monoclinic BrCl2Lu (C2/m) / rev-vdW-DF2 / theoretical VBM–CBM gap 4.2 eV